First-principles data

Within transition-state theory on rev-vdW-DF2//r²SCAN+rVV10 (no better than guessing on published processes), the initial uptake of tetrakis(dimethylamido)zirconium after the inhibitor acetic acid (100 Pa; a full layer wherever it stays) on clean W(110) vs. amorphous SiO2 with 4.1 OH/nm² (precursor at 10 Pa) (remark: this method missed its lab check on sticking probabilities; first steps on ideal surfaces, not a film's selectivity; one patch of a glass that a learned potential made; the limits are for a further step that takes 1 s or no time; the slab has a lower form; this approach missed its lab check on selectivity; uptake on SiO2 is rough; uptake on W(110) is rough) is found to have a lower limit of log10 of the uptake-rate ratio W(110)/SiO2 at 150 °C of -33.9 and an upper limit of the log10 uptake-rate ratio W(110)/SiO2 at 150 °C of -25.3.